DFT (r2SCAN) run on Li2Na2B2O5 in No. 63 finished: magnetic moment = 0.00 Bohr magnetons per atom
DFT (PBEsol) run on Al2Hf5C3 in No. 166 finished: mass density = 10.53 g/cm³, E_hull (compound itself excluded from the hull) = 3 meV/atom, electronic DOS g(E_F) = 0.26 per eV per atom
DFT (r2SCAN) run on Hg2In2S in R-3m finished: r²SCAN minimum phonon wavenumber (q = 0 optical modes and cell-doubling modes) = 25 cm^-1
DFT (r2SCAN) run on cubic aluminum phosphide finished: largest principal value of the r2SCAN BTE lattice thermal conductivity tensor at 300 K = 106.58 W m⁻¹ K⁻¹
DFT (r2SCAN) run on Pd2CsSb in No. 129 finished: magnetic moment = 0.00 Bohr magnetons per atom
Boltzmann equation in r2SCAN+U run on V2Si2O7 in P-1 (remark: without scattering by spins) finished: κ_L,max/κ_L,min (r2SCAN+U, 300 K) = 1.04, lattice thermal conductivity along the least conductive direction at 300 K (r2SCAN+U) = 7.25 W m⁻¹ K⁻¹, r2SCAN+U BTE lattice thermal conductivity κ_lat at 300 K, averaged over x, y and z = 7.40 W m⁻¹ K⁻¹
strained cells' stresses (r2SCAN+rVV10) run on Al2BiP in I-42d finished: longitudinal elastic constant supplied to AMSET = 116 GPa
DFT (r2SCAN) run on (104) Al4Rh3Fe surface in No. 123 finished: surface energy = 2.07 J/m²